{"formula": "shorted MIM capacitor with a wurtzite Al₀.₆₇Sc₀.₃₃N(0001) dielectric and Rh(111) electrodes", "case": "8 cation planes thick, ordered alloy with zigzag chains of the rarer cation, fcc Rh strained to fit the film, abrupt single-domain model, polarized from bottom to top, with one N moved from the film's outermost layer into the electrode at the bottom interface, one per 83 Å², neutral cell, planes counted from the interface that the polarization points away from", "xc": "r2SCAN+rVV10", "remark": "not checked against measurements", "density of states at the Fermi level in cation plane 7 [per eV per cation]": 0.011, "density of states at the Fermi level in cation plane 8 [per eV per cation]": 0.034}
{"formula": "(001)-oriented SrMoO₃/P4mm-KNbO₃/SrMoO₃ heterostructure with SrO-terminated electrodes under short-circuit boundary conditions", "case": "17 cation planes thick, ending in NbO2, cubic perovskite SrMoO3 strained to fit the film, started as one domain, polarity named as it started, planes counted from the interface that the polarization points away from", "xc": "r2SCAN+rVV10", "remark": "not checked against measurements; the film split into two opposed domains, so its polarization and field are only means", "density of states at the Fermi level in cation plane 7 [per eV per cation]": 0.42, "density of states at the Fermi level in cation plane 8 [per eV per cation]": 0.0074, "density of states at the Fermi level in cation plane 9 [per eV per cation]": 0.73, "density of states at the Fermi level in cation plane 10 [per eV per cation]": 0.011, "density of states at the Fermi level in cation plane 11 [per eV per cation]": 0.90, "density of states at the Fermi level in cation plane 12 [per eV per cation]": 0.011}
{"formula": "a shorted capacitor of polar (Pca21) Hf0.5Zr0.5O2 (001) between HfN(110) electrodes", "case": "8 cation planes thick, ordered alloy, rock-salt HfN strained to fit the film, abrupt single-domain model, polarization counted from cubic fluorite, planes counted from the interface that the polarization points away from", "xc": "r2SCAN+rVV10", "remark": "not checked against measurements; the electrode is strained by up to 5.1%", "density of states at the Fermi level in cation plane 7 [per eV per cation]": 0.072, "density of states at the Fermi level in cation plane 8 [per eV per cation]": 0.21}
{"formula": "wurtzite Al₀.₆₇Sc₀.₃₃N(0001) sandwiched between short-circuited Ru(0001) electrodes", "case": "8 cation planes thick, ordered alloy with zigzag chains of the rarer cation, hcp Ru strained to fit the film, abrupt single-domain model, polarized from bottom to top, with one N moved from the film's outermost layer into the electrode at the top interface, one per 83 Å², neutral cell, planes counted from the interface that the polarization points away from", "xc": "r2SCAN+rVV10", "remark": "not checked against measurements", "density of states at the Fermi level in cation plane 7 [per eV per cation]": 0.0079, "density of states at the Fermi level in cation plane 8 [per eV per cation]": 0.056}
{"formula": "short-circuited bottom SrRuO₃(001) (SrO-terminated) / tetragonal P4mm PbTiO₃(001) / top Ir(001) capacitor", "case": "17 cation planes thick, ending in TiO2, cubic perovskite SrRuO3 and fcc Ir strained to fit the film, abrupt single-domain model, polarized away from the top interface, reached by spontaneous reversal from the opposite polarity, planes counted from the interface that the polarization points away from", "xc": "r2SCAN+rVV10", "remark": "not checked against measurements", "density of states at the Fermi level in cation plane 7 [per eV per cation]": 0.00012, "density of states at the Fermi level in cation plane 8 [per eV per cation]": 6e-05, "density of states at the Fermi level in cation plane 9 [per eV per cation]": 0.0028, "density of states at the Fermi level in cation plane 10 [per eV per cation]": 0.00040, "density of states at the Fermi level in cation plane 11 [per eV per cation]": 0.036, "density of states at the Fermi level in cation plane 12 [per eV per cation]": 0.0017}
{"formula": "(001)-oriented polar orthorhombic Hf₀.₅Zr₀.₅O₂ film (space group Pca2_1) between two short-circuited ZrN(110) electrodes", "case": "8 cation planes (ordered alloy), rock-salt ZrN under strain to fit the film, abrupt single-domain interfaces, polarization taken relative to cubic fluorite, planes counted from the interface P is pointing away from", "xc": "r2SCAN+rVV10", "remark": "not checked against measurements; the electrode is strained by up to 6.4%; an electrode reconstructed", "density of states at the Fermi level in cation plane 7 [per eV per cation]": 0.014, "density of states at the Fermi level in cation plane 8 [per eV per cation]": 0.13}
{"formula": "polar Pca2_1 Hf₀.₅Zr₀.₅O₂(001) slab between the Ti faces of two TiN(111) electrodes shorted together", "case": "8 cation planes thick, ordered alloy, rock-salt TiN strained to fit the film, single domain, polarization counted from cubic fluorite, with Ge in place of all the outermost cations at its top interface, polarized toward the top interface, planes counted from the interface that the polarization points away from", "xc": "r2SCAN+rVV10", "remark": "not checked against measurements; an interface reacted", "density of states at the Fermi level in cation plane 7 [per eV per cation]": 0.0062, "density of states at the Fermi level in cation plane 8 [per eV per cation]": 0.056}
{"formula": "short-circuited Mo(110)/Pca2_1-Hf₀.₅Zr₀.₅O₂(001)/Mo(110) heterostructure", "case": "8 cation planes thick, ordered alloy, bcc Mo strained to fit the film, abrupt single-domain model, polarization counted from cubic fluorite, polarized from bottom to top, with one added O atom in the top electrode, one per 79 Å², neutral cell, planes counted from the interface that the polarization points away from", "xc": "r2SCAN+rVV10", "remark": "not checked against measurements", "density of states at the Fermi level in cation plane 7 [per eV per cation]": 0.0079, "density of states at the Fermi level in cation plane 8 [per eV per cation]": 0.16}
{"formula": "a shorted capacitor of tetragonal (P4mm) PbZr0.5Ti0.5O3 (001) between Ru(0001) electrodes", "case": "11 cation planes thick, ending in PbO, ordered alloy, hcp Ru strained to fit the film, single domain, planes counted from the interface that the polarization points away from", "xc": "r2SCAN+rVV10", "remark": "not checked against measurements; an interface reacted", "density of states at the Fermi level in cation plane 7 [per eV per cation]": 0.00019, "density of states at the Fermi level in cation plane 8 [per eV per cation]": 0.00079, "density of states at the Fermi level in cation plane 9 [per eV per cation]": 0.0045, "density of states at the Fermi level in cation plane 10 [per eV per cation]": 0.023, "density of states at the Fermi level in cation plane 11 [per eV per cation]": 0.23}
{"formula": "a shorted capacitor of polar (Pca21) ZrO2 (001) between Mo(110) electrodes", "case": "8 cation planes thick, bcc Mo strained to fit the film, abrupt single-domain model, polarization counted from cubic fluorite, with 1/2 O added for each outermost cation at its top interface, polarized toward the top interface, planes counted from the interface that the polarization points away from", "xc": "r2SCAN+rVV10", "remark": "not checked against measurements", "density of states at the Fermi level in cation plane 7 [per eV per cation]": 0.0057, "density of states at the Fermi level in cation plane 8 [per eV per cation]": 0.10}
{"formula": "shorted MIM capacitor with a wurtzite Al₀.₈₆B₀.₁₄N(0001) dielectric and Ir(111) electrodes", "case": "8-cation-plane alloy film, zigzag-chain minority-cation order, Ir (fcc) strained to match, abrupt contacts, single-domain state, planes indexed from the contact P points away from", "xc": "r2SCAN+rVV10", "remark": "not checked against measurements", "density of states at the Fermi level in cation plane 7 [per eV per cation]": 0.0044, "density of states at the Fermi level in cation plane 8 [per eV per cation]": 0.017}
{"formula": "(001)-oriented polar orthorhombic Hf₀.₅Zr₀.₅O₂ film (space group Pca2_1) between two short-circuited RuAl(110) electrodes", "case": "8 cation planes thick, ordered alloy, CsCl-type RuAl strained to fit the film, abrupt single-domain model, polarization counted from cubic fluorite, with 1/2 O added and 1/2 H added for each outermost cation at its top interface, polarized away from the top interface, planes counted from the interface that the polarization points away from", "xc": "r2SCAN+rVV10", "remark": "not checked against measurements", "density of states at the Fermi level in cation plane 7 [per eV per cation]": 0.0052, "density of states at the Fermi level in cation plane 8 [per eV per cation]": 0.094}
{"formula": "shorted MIM capacitor with a wurtzite Al₀.₇₅Y₀.₂₅N(0001) dielectric and Ni(111) electrodes", "case": "8-cation-plane alloy film, zigzag-chain minority-cation order, Ni (fcc) strained to match, abrupt contacts, single-domain state, planes indexed from the contact P points away from", "xc": "r2SCAN+rVV10", "remark": "not checked against measurements", "density of states at the Fermi level in cation plane 7 [per eV per cation]": 0.0082, "density of states at the Fermi level in cation plane 8 [per eV per cation]": 0.029}
{"formula": "ferroelectric t-KNbO₃(001) (P4mm) between (001)-oriented gold plates with no voltage across them", "case": "16 cation planes, NbO₂-terminated bottom and KO-terminated top, fcc Au electrodes strained to the film, abrupt single-domain model, P up after spontaneous switching from P down, planes numbered from the bottom interface", "xc": "r2SCAN+rVV10", "remark": "not checked against measurements", "density of states at the Fermi level in cation plane 7 [per eV per cation]": 1.2e-05, "density of states at the Fermi level in cation plane 8 [per eV per cation]": 5.9e-08, "density of states at the Fermi level in cation plane 9 [per eV per cation]": 7.1e-06, "density of states at the Fermi level in cation plane 10 [per eV per cation]": 3.5e-08, "density of states at the Fermi level in cation plane 11 [per eV per cation]": 8.3e-05, "density of states at the Fermi level in cation plane 12 [per eV per cation]": 4.4e-07}